DFT results

We ran r²SCAN+U on Ni2GeO4 (Fd-3m) (temperature: 600) and found that its share of the heat-carrying phonons' scattering that is by four-phonon collisions at 600 K by the Boltzmann equation in r2SCAN+U is 7.0 % and its free path beyond which half of the heat is carried at 600 K by the Boltzmann equation in r2SCAN+U is 66.8 nm.